Calculations on Au4NpLaGe4 in Cmmm with PBEsol+SOC yield a DOS near E_F (about ±0.4 eV) of 0.971 states/eV per atom.
Calculations on the neutral Mo_Se defect (site 8 of 8) in Mo2WTaSe8 in Cm (cell size N_atoms = 24) with r2SCAN yield a DOS near E_F (about ±0.4 eV) of 0.101 states/eV per atom.
Calculations on the Nb_Ta defect (next to 12 Cr, 3 Hf and 1 Ta) in AlCr8Ta2Hf in P3m1 (substitution level 1/6) with HSE12 yield a DOS near E_F (about ±0.4 eV) of 0.399 states/eV per atom.
Calculations on the neutral Cr_Mg defect in Mn3CrMg2S8 in R-3m (cell size N_atoms = 28) with r2SCAN yield a DOS near E_F (about ±0.4 eV) of 0.353 states/eV per atom, a spin polarization ratio near the Fermi energy of 76.82 %, a total spin magnetic moment of the cell of 33.96 μ_B and a maximum spin magnetic moment on a single atom of 3.812 μ_B.
Calculations on La2RhAgBi4 in P-4m2 with PBEsol yield a DOS near E_F (about ±0.4 eV) of 0.641 states/eV per atom.
With rVV10, we obtain for the O_S defect in 1T-TaS2 (5.56% O doping) (remark: doubtful: the cells may differ in a second way, such as a distortion that only some of them made, so their differences needn't come from the stated change) a DOS near E_F (about ±0.4 eV) of 0.419 states/eV per atom.
With v2-sregTM, we obtain for PdNF in P-1 a DOS near E_F (about ±0.4 eV) of 0.280 states/eV per atom.
With r2SCAN, we obtain for Hf2TaNbGe2 in Immm a DOS near E_F (about ±0.4 eV) of 0.438 states/eV per atom.
With WC, we obtain for Pb substituting for Zr (site 2 of 2) in Zr3SiO in Cmcm (16.7% Pb) a DOS near E_F (about ±0.4 eV) of 0.549 states/eV per atom.
With r2SCAN, we obtain for the neutral H_i defect in Au5Pt4 in I4/mmm (cell size N_atoms = 27) a DOS near E_F (about ±0.4 eV) of 0.638 states/eV per atom.
With WC, we obtain for Ta substituting for Mn in MnAl12 in Im-3 (1 in 4) a DOS near E_F (about ±0.4 eV) of 0.339 states/eV per atom.
Calculations on Sc3In5 in Cmmm with HSE06 yield a DOS near E_F (about ±0.4 eV) of 0.457 states/eV per atom.